## antipolar orthorhombic (Pbca) Hf0.5Zr0.5O2 with La on 6.25% of the cation sites and compensating vacancies on 1.56% of the O sites, clamped to the polar phase's (111) plane at +1% biaxial strain, in its own lowest orientation, one quasi-random Hf15Zr15La2O63 cell
LDA results
remark: not checked against measurements
calculated band-gap energy (counting any defect levels): 3.63 eV

## polar orthorhombic (Pca21) Hf0.5Zr0.5O2 with Gd on 18.8% of the cation sites and compensating vacancies on 4.69% of the O sites, stress-free, one quasi-random Hf13Zr13Gd6O61 cell
HSE06 on r2SCAN+rVV10 geometries results
remark: not checked against measurements; the polar phase is strongly distorted; a more distorted form of the stress-free polar phase is lower; 4f levels left out
calculated band-gap energy (counting any defect levels): 5.30 eV

## TiO₂:Al,Ta (rutile, 1 Al_Ti + 1 Ta_Ti in 16 f.u.), lowest arrangement found, stress-free, space group Fmmm
r2SCAN+rVV10 results
remark: not checked against measurements
calculated band-gap energy: 2.23 eV

## PbTiO₃ perovskite, (001) film at +3% biaxial strain, space group Pmc21
PBEsol results
remark: not checked against measurements; functionals give different space groups
calculated band-gap energy: 2.15 eV